Simulation summary

[HSE06] ordered Hf0.5Zr0.5WV2Ge2 (space group I4mm): calculated band gap = 0.0 eV
[PBEsol] Pt5Pd (space group P2/m): lattice constant a = 3.907 Å, lattice constant b = 3.898 Å, lattice constant c = 6.197 Å, density = 20.05 g/cm³, mean distance to the nearest neighbour = 2.755 Å, mean distance from Pd to its 12 nearest neighbours = 2.761 Å